## NaHgS (C2/m)
PET-MAD-S 1.6 (machine-learned potential) results
formation energy from the elements: -0.75 eV per atom

## ScTlS2O8 (P-3m1)
MS0 results
remark: doubtful
electron effective mass: 1.15 m_e

## La2P (I4/mmm), (001)-plane biaxial strain: -0.75%
r2SCAN results
strain perpendicular to the (001) plane: 0.471 %

## Ti2FeCu9 (P4/mmm), on the lattice of Ti2FeNi9
EAM (force field) results
Hill shear modulus: 56.79 GPa
Young's modulus E in the Hill approximation: 151.1 GPa
c11: 182.1 GPa
c12: 125.4 GPa
c13: 133.7 GPa
c33: 184.1 GPa

## Ga5P2AsSb2 (I-4m2)
PBEsol results
θD from elastic constants: 320.2 K

## Zr2Te (Cmcm)
MACE-MPA-0 (machine-learned potential) results
cell volume per atom: 22.0 Å3/atom

## Ba2SrTlO (P4/mmm)
r2SCAN results
cell volume per atom: 31.5 Å3/atom

## GdO2 (C2/m)
HISS results
cell volume per atom: 13.4 Å3/atom

## C5N4 (R3c), +6.75% shear, axes [1-100] and [11-20]
PBEsol+D3(BJ) results
calculated smallest valence-to-conduction band gap at the same k-point: 5.913 eV

## TaWCr2C4 (C2/m)
PET-OMat-S (machine-learned potential) results
Hill shear modulus: 139.3 GPa
Young's modulus E in the Hill approximation: 350.8 GPa
Poisson's ratio from the Hill-averaged bulk and shear moduli: 0.260
longitudinal sound speed in the polycrystalline material: 6.290 km s⁻¹
isotropic aggregate VS: 3.584 km s⁻¹
θD from elastic constants: 552.4 K

## PtNiF2 (R-3m), (0001)-plane biaxial strain: +3.6%
LDA results
magnetic moment: 0.47 μ_B/atom

## As4S3Te3, 2D form, isotropic in-plane strain of -1.5%
LDA results
electron effective mass: 0.23 m_e